Computed values

Calculations on the reaction SiH4 → SiH3* + H* (opening one of the surface's Si-Ge bonds) on Si<sub>0.5</sub>Ge<sub>0.5</sub>(100)-(2×1):H (1 H per dimer atom) (surface cell area 1.22 nm², p = 10 Pa) with transition-state theory on ωB97M-V//r2SCAN+rVV10 (remark: r2SCAN+rVV10 missed its lab check on sticking probabilities; one random arrangement of the alloy; with estimated vibrations) yield a log10 of the net rate per site in s⁻¹ at 150 °C, for this reaction in the absence of competing ones of -20.9, a log10 of the net rate per site in s⁻¹ at 250 °C, for this reaction in the absence of competing ones of -16.4, a log10 of the net rate per site in s⁻¹ at 350 °C, for this reaction in the absence of competing ones of -13.3 and a log10 of the net rate per site in s⁻¹ at 450 °C, for this reaction in the absence of competing ones of -11.0. With transition-state theory on HSE06-D3(BJ)//r2SCAN+rVV10, we obtain for the reaction F* + MoOCl4 → Cl* + MoOFCl3 on amorphous Al<sub>2</sub>O<sub>3</sub> with a surface F density of 7.2 nm⁻² (surface cell area 1.11 nm², p = 10 Pa) (remark: r2SCAN+rVV10 missed its lab check on sticking probabilities; a lower path may exist; includes a rearrangement of the surface; one patch of a glass that a learned potential made; the slab has a lower form) a log10 of the net rate per site in s⁻¹ at 150 °C, for this reaction in the absence of competing ones of -0.1, a log10 of the net rate per site in s⁻¹ at 250 °C, for this reaction in the absence of competing ones of 1.0, a log10 of the net rate per site in s⁻¹ at 350 °C, for this reaction in the absence of competing ones of 0.6 and a log10 of the net rate per site in s⁻¹ at 450 °C, for this reaction in the absence of competing ones of 0.4. With transition-state theory on r2SCAN+rVV10, we obtain for the reaction [C6H4N3]* + Ru(EtCp)2 → EtCp* + [C6H4N3]Ru(EtCp) (Ru(EtCp)2 = bis(ethylcyclopentadienyl)ruthenium) at a full inhibitor layer of benzotriazole (bound by benzotriazole + OH* → C6H4N3* + H2O; 2.1 per nm²) on amorphous SiO<sub>2</sub> with 4.1×10¹⁴ OH/cm² (surface cell area 1.45 nm², p = 10 Pa) (remark: not checked against measurements; a higher saddle may lie on the way; from a constrained structure, not a true saddle; one patch of a glass that a learned potential made; the slab has a lower form; with estimated vibrations) a log10 of the net rate per site in s⁻¹ at 150 °C, for this reaction in the absence of competing ones of -45.3, a log10 of the net rate per site in s⁻¹ at 250 °C, for this reaction in the absence of competing ones of -37.3 and a log10 of the net rate per site in s⁻¹ at 350 °C, for this reaction in the absence of competing ones of -31.8. With transition-state theory on optB88-vdW//r2SCAN+rVV10, we obtain for the reaction HfCpCl3 → Hf(C5H5)Cl2* + Cl* (HfCpCl3 = trichloro(cyclopentadienyl)hafnium) at a full inhibitor layer of (dimethylamino)trimethylsilane (bound by SiMe3(NMe2) → SiC5H14N* + ½ H2; 2.0 per nm²), less one molecule per cell, on bare W(110) slab (surface cell area 1.48 nm², p = 10 Pa) (remark: not checked against measurements; an upper limit; with estimated vibrations) a log10 of the net rate per site in s⁻¹ at 150 °C, for this reaction in the absence of competing ones of 4.1, a log10 of the net rate per site in s⁻¹ at 250 °C, for this reaction in the absence of competing ones of 4.1 and a log10 of the net rate per site in s⁻¹ at 350 °C, for this reaction in the absence of competing ones of 4.1.